Relaxed structures from a DFT study of a free-standing (-111) film of 5 cation layers cut from monoclinic (P21/c) Hf0.5Zr0.5O2; Hf and Zr in alternate planes, with 1 HCl taken up on each face per 44 Å² cell

They can include metastable forms, forms that only their symmetry keeps from distorting, and reference structures, such as a clean host or a free molecule. Many lattices were held, and may come from another functional. Learned potentials proposed many of the starting structures, and made any amorphous part.

A film (2 Cl, 2 H, 10 Hf, 40 O and 10 Zr atoms), relaxed in r2SCAN+rVV10:
64
Lattice="6.7262 0 0 3.2387 6.5365 0 0 0 31.2" pbc="T T F"
Cl 5.509 6.051 7.003
H 8.081 4.871 7.083
O 8.394 4.369 7.844
O 5.516 3.454 8.485
O 6.764 0.115 8.685
O 3.336 2.318 8.757
Zr 3.635 4.48 8.806
Zr 2.035 0.832 9.25
Hf 5.327 1.515 9.194
O 7.262 6.478 9.446
Hf 7.029 4.446 9.492
O 7.343 2.3 9.872
O 5.095 5.358 10.093
O 2.349 4.45 10.366
O 5.132 1.926 11.113
O 2.357 1.127 11.452
O 6.872 4.259 11.644
Zr 7.12 2.05 11.991
O 0.178 0.002 12.087
Hf 5.37 5.653 12.23
Zr 8.855 4.984 12.372
O 4.074 4.086 12.547
Hf 3.839 2.06 12.695
O 7.333 6.408 12.979
O 1.887 2.974 13.201
O 5.789 2.161 13.565
O 5.147 6.063 14.223
O 9.095 5.258 14.612
O 3.612 1.856 14.822
Zr 7.109 6.179 15.125
O 6.915 4.143 15.268
Hf 2.125 3.263 15.409
Zr 5.606 2.586 15.56
O 7.559 1.688 15.667
Hf 3.862 6.201 15.813
O 4.096 4.008 16.154
O 5.379 0.576 16.345
O 5.795 6.317 16.696
O 1.92 3.605 17.407
O 5.86 2.847 17.778
O 3.628 5.981 17.957
Zr 3.877 3.773 18.296
Hf 5.628 0.839 18.539
O 3.689 1.748 18.484
Zr 2.372 0.169 18.709
O 7.555 5.809 18.758
Hf 7.336 3.788 18.994
O 0.873 1.587 19.32
O 5.392 4.699 19.514
O 2.537 4.032 19.868
O 5.449 1.145 20.544
O 2.594 0.383 20.895
O 7.111 3.497 21.115
Zr 0.693 1.326 21.492
O 4.336 3.354 21.778
Zr 2.376 4.263 21.847
Hf 5.689 4.925 21.755
O 3.762 5.846 21.894
Hf 4.131 1.325 22.036
O 7.617 5.743 22.308
O 2.218 2.265 22.573
O 5.946 1.519 23.109
H 6.017 2.322 23.659
Cl 5.645 4.532 24.197
